- AuCu₄Ag intermetallic (F-43m): LDA V/N 12.7 Å3/atom